Computed values

Li₂GeTeO₆ (No. 146) by a calculation of effective masses (r²SCAN on HSE06's structure, without spin-orbit coupling) -> hole effective mass in the lightest direction 4.39 m₀, highest hole effective mass in any crystal direction 8.08 m₀, splitting between the top two valence bands at the VBM 0.16 eV, minimum energy separation to the next conduction band for states near the CBM 3.09 eV, closest approach in energy of the top valence band to the next lower band around the VBM 0.02 eV